Calculated properties

r2SCAN run on FePt9In2 [P4/mmm] (remark: metallic, and in good metals electrons carry most of the heat) finished: B/G ratio = 3.10, longitudinal sound velocity = 4.25 km/s, sound velocity vT (shear mode) = 2.02 km/s, average sound velocity = 2.27 km/s, Debye temperature = 270 K, amorphous limit of the lattice thermal conductivity = 0.74 W/mK
r2SCAN+rVV10 run on BaThTe4 [C2/m] finished: DOS at the Fermi level (SOC included) = 0.09 per eV per atom
r2SCAN run on Ba1 Be2 Cs2 F8 [R-3m, rhombohedral] finished: unsigned quadrupole coupling constant (QCC) of Ba = 77.1 MHz, highest ν_NQR(Ba) = 38.5 MHz, Vzz at the Be nucleus = -0.079 ×10²¹ V/m², ηQ(Be) = 0.00, unsigned quadrupole coupling constant (QCC) of Be = 0.101 MHz, highest ν_NQR(Be) = 0.051 MHz
r2SCAN run on Au2 La2 Y3 [C2/m, monoclinic] finished: logarithmic volume derivative of the magnetic moment = 1.43, bulk modulus −V(∂P/∂V) = 50.3 GPa
r2SCAN run on Ag1 Au1 Mg2 [P4/mmm, tetragonal] finished: imaginary part of the interband dielectric function at 3 eV = 3.7, imaginary part of the interband dielectric function at 5 eV = 3.6
r2SCAN+rVV10 run on Ce1 Cl7 Li3 [Cm, monoclinic] finished: E_form = -2.15 eV atom⁻¹
r2SCAN+rVV10 run on Al1 Br1 Cl3 Cu1 [P1, triclinic] finished: hole mass along an axis tilted 11° from [1−10] = 7.2 m0, hole mass along an axis tilted 17° from [110] = 16 m0, effective mass of holes at 13° to the ab-plane normal = 41 m0
r2SCAN run on Zr2V3Si [P63/mmc] finished: E_form = -0.32 eV atom⁻¹
r2SCAN run on Ir3 Mg2 Pd1 Sn4 [P-4m2, tetragonal] finished: first-neighbor distance r(Ir–Sn) = 2.58 angstrom, first-neighbor distance r(Pd–Sn) = 2.63 angstrom, first-neighbor distance r(Mg–Ir) = 3.12 angstrom
r2SCAN+U run on Li4FeVTe2O12 [P1] finished: average Bader charge of Li = 0.90 e, average Bader charge of Fe = 2.00 e, average Bader charge of V = 2.40 e, average Bader charge of Te = 3.42 e, average Bader charge of O = -1.24 e
r2SCAN+U run on Cs2 F6 V1 [Immm, orthorhombic] finished: elastic stiffness C44 = 7.1 GPa, elastic stiffness C55 = 6.8 GPa, elastic stiffness C66 = 1.6 GPa
r2SCAN run on Au2 Sc1 Zr1 [P4/mmm, tetragonal] finished: Drude plasma energy ħΩ_p = 4.68 eV, rms band velocity at the Fermi level = 5.15 ×10⁵ m/s, product of electrical resistivity ρ and carrier mean free path λ = 12.5 ×10⁻¹⁶ Ω m², lowest free-carrier plasma energy = 3.11 eV, Drude plasma energy (maximum over directions) = 5.29 eV, ρλ along the most favorable axis = 9.88 ×10⁻¹⁶ Ω m²